| Crystal | Symmetry | System | Theory | Remark | Result |
|---|---|---|---|---|---|
| Mo(110)-(2×1) with 0.5 ML of O in threefold hollow sites | - | O atom (bonded to C and Hf, and to Mo of the surface) of intact adsorbed Hf(OMe)4, surface concentration Γ = 0.89 nm⁻² | r2SCAN ΔSCF on r2SCAN+rVV10 geometries | not checked against measurements | core-level O 1s binding-energy shift (relative to O bonded to C and Hf in gaseous Hf(OMe)4, after adding the adsorbate-free surface's work function) -0.30 eV; initial-state part of the O 1s shift (relative to O bonded to C and Hf in gaseous Hf(OMe)4, after adding the adsorbate-free surface's work function) 2.12 eV; final-state (screening) part of the O 1s shift (relative to O bonded to C and Hf in gaseous Hf(OMe)4, after adding the adsorbate-free surface's work function) -2.42 eV |
| bare W(110) | - | O atom (bonded to H and C, and to W of the surface) of intact adsorbed MeOH, coverage 0.88 per nm² | r2SCAN ΔSCF on r2SCAN+rVV10 geometries | not checked against measurements | core-level O 1s binding-energy shift (relative to O bonded to H and C in gaseous MeOH, after adding the adsorbate-free surface's work function) -0.63 eV; initial-state part of the O 1s shift (relative to O bonded to H and C in gaseous MeOH, after adding the adsorbate-free surface's work function) 2.91 eV; final-state (screening) part of the O 1s shift (relative to O bonded to H and C in gaseous MeOH, after adding the adsorbate-free surface's work function) -3.54 eV |
| dimer-reconstructed Si<sub>0.5</sub>Ge<sub>0.5</sub>(100) bearing OH on Si and H on Ge in all dimers, in an alternating left-right pattern along the row | - | O atom (in O2; bonded to O, and to Si of the surface; one of 2 alike) of reacted O2 (inserted into a surface Si-Si bond), surface concentration Γ = 0.82 nm⁻² | HSE06 ΔSCF on r2SCAN+rVV10 geometries | not checked against measurements; one random arrangement of the alloy; other products may be lower; less sure, as electrons probably drifted into a level that the hole pulls down | core-level O 1s binding-energy shift (relative to O bonded to 2 H in gaseous H2O) -3.64 eV |
| Cu<sub>2</sub>O (copper(I) oxide) | Pn-3m, #224 | vacancy-H pair (V<sub>O</sub>–H<sub>i</sub>), charge -1, atom: O with 4 Cu at 1.82 to 1.89 Å, 2.5 Å from the defect | PBEsol ΔSCF on r2SCAN geometries | such values missed their lab check; less sure, as charge may have moved towards the hole | core-level O 1s binding-energy shift (relative to the perfect crystal) -0.88 eV |